Computed values

We ran r2SCAN + SOC on BaSbO2F (space group Cmcm, #63) and found that its VB spin splitting is 0.00 meV, its k-linear spin-splitting coefficient of the valence band is 0.00 eV Å, its SOC-induced conduction-band spin splitting is 0.00 meV and its conduction-band spin-splitting constant α is 0.00 eV Å.
When calcium silicon nitride (space group Pbca, #61) is calculated with r2SCAN + SOC, the VB spin splitting is 0.00 meV, the k-linear spin-splitting coefficient of the valence band is 0.00 eV Å, the SOC-induced conduction-band spin splitting is 0.00 meV and the conduction-band spin-splitting constant α is 0.00 eV Å.